Calculated properties

r²SCAN+rVV10 gives monoclinic ZnInGeAs3 (5 1 -2) [Cm, no. 8] an E_surf of 0.8 J/m2.